| compound | space group | theory | result |
|---|---|---|---|
| intermetallic Sc3Au5 | P4/mmm | r2SCAN meta-GGA | Sc–Au nearest-neighbor distance 2.84 angstrom; nearest-neighbour spacing d(Au–Au) 2.87 angstrom |
| Fe2NiPd | P4/mmm | r2SCAN meta-GGA | nearest-neighbour spacing d(Fe–Fe) 2.59 angstrom; Ni–Pd nearest-neighbor distance 2.59 angstrom |
| Na2U2HfSe6 | C2/m | r²SCAN+rVV10 | Hf–Se nearest-neighbor distance 2.70 angstrom; U–Se nearest-neighbor distance 2.91 angstrom; Na–Se nearest-neighbor distance 2.96 angstrom |
| CsKAu2 | Amm2 | r2SCAN meta-GGA | nearest-neighbour spacing d(Au–Au) 2.90 angstrom; K–Au nearest-neighbor distance 3.39 angstrom; Cs–Au nearest-neighbor distance 3.58 angstrom |
| KNH2SeO3 | P21/c | r²SCAN+rVV10 | N–H nearest-neighbor distance 1.03 angstrom; Se–O nearest-neighbor distance 1.63 angstrom; K–O nearest-neighbor distance 2.70 angstrom |
| La6P2NSe3 | C2/m | r²SCAN+rVV10 | La–N nearest-neighbor distance 2.73 angstrom; La–P nearest-neighbor distance 2.93 angstrom; La–Se nearest-neighbor distance 3.04 angstrom |
| intermetallic LaMg2Ga2 | P4/mmm | r2SCAN meta-GGA | nearest-neighbour spacing d(Ga–Ga) 2.46 angstrom; Mg–Ga nearest-neighbor distance 2.81 angstrom; La–Ga nearest-neighbor distance 3.34 angstrom |
| intermetallic PdCuAl2 | P4/mmm | r2SCAN meta-GGA | Cu–Al nearest-neighbor distance 2.58 angstrom; Pd–Al nearest-neighbor distance 2.63 angstrom |
| intermetallic Ca4PdSn | C2/c | r2SCAN meta-GGA | Ca–Pd nearest-neighbor distance 2.99 angstrom; Ca–Sn nearest-neighbor distance 3.28 angstrom |
| La3Ru2Sn7 | Cmmm | r2SCAN meta-GGA | Ru–Sn nearest-neighbor distance 2.58 angstrom; La–Sn nearest-neighbor distance 3.33 angstrom |
| Ge2P2S6 | P2_1/c | r2SCAN meta-GGA | P–S nearest-neighbor distance 2.03 angstrom; Ge–S nearest-neighbor distance 2.43 angstrom |
| Rb2LiEuBr6 (rubidium lithium europium bromide) | Fm-3m | r²SCAN+rVV10 | Li–Br nearest-neighbor distance 2.66 angstrom; Eu–Br nearest-neighbor distance 2.81 angstrom; Rb–Br nearest-neighbor distance 3.87 angstrom |
| CaYAuSi3 (calcium yttrium gold silicide) | Fmmm | r2SCAN meta-GGA | nearest-neighbour spacing d(Si–Si) 2.32 angstrom; Au–Si nearest-neighbor distance 2.39 angstrom; Ca–Si nearest-neighbor distance 3.14 angstrom; Y–Si nearest-neighbor distance 3.17 angstrom |
| ZnGaAlSe4 | I-4 | r2SCAN meta-GGA | Al–Se nearest-neighbor distance 2.40 angstrom; Ga–Se nearest-neighbor distance 2.42 angstrom; Zn–Se nearest-neighbor distance 2.47 angstrom |
| Fe2(SeO3)3·H2O | P2_1/c | r²SCAN+U | H–O nearest-neighbor distance 0.97 angstrom; Se–O nearest-neighbor distance 1.69 angstrom; Fe–O nearest-neighbor distance 1.95 angstrom |
| intermetallic Mn3PdPt4 | Cmmm | r2SCAN meta-GGA | Mn–Pt nearest-neighbor distance 2.68 angstrom; Mn–Pd nearest-neighbor distance 2.72 angstrom |
| intermetallic Cs5CuBi2 | R-3m | r²SCAN+rVV10 | Cu–Bi nearest-neighbor distance 2.55 angstrom; Cs–Cu nearest-neighbor distance 3.80 angstrom; Cs–Bi nearest-neighbor distance 3.85 angstrom; nearest-neighbour spacing d(Cs–Cs) 3.99 angstrom |
| intermetallic MgTa5Ir6 | Immm | r2SCAN meta-GGA | Mg–Ir nearest-neighbor distance 2.64 angstrom; Ta–Ir nearest-neighbor distance 2.68 angstrom; nearest-neighbour spacing d(Ta–Ta) 2.75 angstrom |
| K3PmTb2Se6 | C2/m | r²SCAN+rVV10 | Tb–Se nearest-neighbor distance 2.89 angstrom; Pm–Se nearest-neighbor distance 2.94 angstrom; K–Se nearest-neighbor distance 3.25 angstrom |
| NiCo3Te8 (nickel cobalt telluride) | R-3m | r²SCAN+rVV10 | Co–Te nearest-neighbor distance 2.52 angstrom; Ni–Te nearest-neighbor distance 2.56 angstrom |
| Mg2InGa8 | P4/mmm | r2SCAN meta-GGA | nearest-neighbour spacing d(Ga–Ga) 2.87 angstrom; Mg–Ga nearest-neighbor distance 2.89 angstrom; In–Ga nearest-neighbor distance 2.95 angstrom |
| AgCu2InS4 (silver copper indium sulfide) | I-42m | r2SCAN meta-GGA | Cu–S nearest-neighbor distance 2.27 angstrom; Ag–S nearest-neighbor distance 2.48 angstrom; In–S nearest-neighbor distance 2.48 angstrom |
| intermetallic Pt12Ga3Sn | P4/mmm | r2SCAN meta-GGA | Pt–Ga nearest-neighbor distance 2.74 angstrom; nearest-neighbour spacing d(Pt–Pt) 2.75 angstrom; Pt–Sn nearest-neighbor distance 2.78 angstrom |
| intermetallic ScRuIn5 | P4/mmm | r2SCAN meta-GGA | Ru–In nearest-neighbor distance 2.73 angstrom; nearest-neighbour spacing d(In–In) 2.98 angstrom; Sc–In nearest-neighbor distance 3.16 angstrom |
| K3SmTb2O6 (potassium samarium terbium oxide) | C2/m | r2SCAN meta-GGA | Tb–O nearest-neighbor distance 2.32 angstrom; Sm–O nearest-neighbor distance 2.36 angstrom; K–O nearest-neighbor distance 2.77 angstrom |
| SrCa2PdO5 (strontium calcium palladium oxide) | Immm | r2SCAN meta-GGA | Pd–O nearest-neighbor distance 1.92 angstrom; Ca–O nearest-neighbor distance 2.28 angstrom; Sr–O nearest-neighbor distance 2.82 angstrom |
| Y6SnTe3S2 | C2/m | r²SCAN+rVV10 | Y–S nearest-neighbor distance 2.80 angstrom; Y–Sn nearest-neighbor distance 2.93 angstrom; Y–Te nearest-neighbor distance 3.05 angstrom |
| SrGaTeO5 | C2/c | r2SCAN meta-GGA | Ga–O nearest-neighbor distance 1.85 angstrom; Te–O nearest-neighbor distance 1.99 angstrom; Sr–O nearest-neighbor distance 2.52 angstrom |
| intermetallic Ba2AuGa3Sn4 | P-4m2 | r2SCAN meta-GGA | Ga–Sn nearest-neighbor distance 2.72 angstrom; Au–Sn nearest-neighbor distance 2.83 angstrom; Ba–Au nearest-neighbor distance 3.58 angstrom |
| C8H8EuNO9 | P-1 | r²SCAN+rVV10 | H–O nearest-neighbor distance 0.97 angstrom; H–C nearest-neighbor distance 1.08 angstrom; C–O nearest-neighbor distance 1.25 angstrom; N–O nearest-neighbor distance 1.32 angstrom; nearest-neighbour spacing d(C–C) 1.38 angstrom; Eu–O nearest-neighbor distance 2.36 angstrom |
| AgCo2F6 (silver cobalt fluoride) | P-1 | r²SCAN+U | Co–F nearest-neighbor distance 1.98 angstrom; Ag–F nearest-neighbor distance 2.18 angstrom |
| V9O22 (vanadium oxide) | P1 | r²SCAN+U | V–O nearest-neighbor distance 1.56 angstrom |